Calculated properties

Within PBEsol on HSE06 geometries, F at the O position complexed with Y at the Hf position in ordered Hf0.5Zr0.5O2 in Pc, monoclinic (polar orthorhombic phase, Hf and Zr in alternate (001) planes, charge -1, spin 1/2, on the O site with 1 Hf and 2 Zr at a mean 2.11 Å, about C1 symmetry, nucleus: Y with 7 O at 2.15 to 3.00 Å and 1 F at 2.32 Å, part of the defect, 3.9 Å from the atom with the most spin) (remark: hardly checked against measurements for such a metal; this charge is never the stable one; the isotropic part lacks core polarization) is found to have an isotropic hyperfine constant a of yttrium-89 of 0.03 MHz and an A_dip(⁸⁹Y) (A∥ = A_iso + 2A_dip) of -0.07 MHz. Y at the La position complexed with Y at the La position in hexagonal lanthanum oxide in P-3m1, trigonal (charge +1, spin 1/2, about Cs symmetry, nucleus: Y with 7 O at 2.22 to 2.89 Å, part of the defect, 2.56 Å from the atom with the most spin, mean of 2 alike) was studied in HSE (remark: the isotropic part lacks core polarization), where its isotropic hyperfine constant a of yttrium-89 equals 9.35 MHz and its A_dip(⁸⁹Y) (A∥ = A_iso + 2A_dip) equals 0.34 MHz.